Simulation summary

[HSE06 (relaxed in HSE06)] interstitial F in amorphous Ga-Zn oxide (Ga:Zn = 1:5), mean over sites, Fermi level at the conduction band minimum, against ½F2 (remark: a learned potential made the glass; not checked against measurements): formation energy in charge state -1 = -3.47 eV
[CCSD(T)//ωB97X-D3(BJ)] gas-phase dissociative electron attachment e⁻ + 4-ClC6H4NH2 → C6H4Cl (SMILES Clc1cc[c]cc1) + NH2⁻, parent molecule: 4-chloroaniline (remark: not checked against measurements): thermochemical reaction threshold ΔE(0 K) = 3.70 eV
[r2SCAN on r2SCAN+rVV10 geometries] amorphous SiOCN containing 11 atomic percent hydrogen (modeled as Si₄₀O₄₀N₁₈C₁₀H₁₄), reaction Si-C + H2 → Si-H + H-C of one molecule with one Si-C bond, at one 1.83 Å bond picked as typical, with the attacked Si bonded to 1 O, 1 N and 2 C, and the leaving C to 4 Si at angles of 105°, 107° and 117° to the bond (remark: barely checked against measurements; the glass is a bond-switching model; other bonds change too; probably about 0.2 eV too low, to judge by coupled cluster on molecules): saddle-point energy (isolated molecule + pristine glass taken as zero) = 3.23 eV, transition-state energy above the molecule's lowest state beside the bond = 3.28 eV
[DFT (LDA)] tetragonal (P42/nmc) ZrO2 with Gd on 12.5% of the cation sites and compensating vacancies on 3.12% of the O sites, clamped to the polar phase's (001) plane at 0% biaxial strain, in its own lowest orientation, one quasi-random Zr28Gd4O62 cell (remark: the same calculation in r2SCAN+rVV10 missed its lab check): average clamped static dielectric constant = 37.3, ε_⊥ at constant strain (4-fold axis in-plane) = 35.7, ε_min^S (static, smallest principal value) = 33.3, intermediate principal low-frequency dielectric constant at constant strain, ionic plus electronic = 34.6, largest principal low-frequency dielectric constant, clamped (fixed strain) = 44.0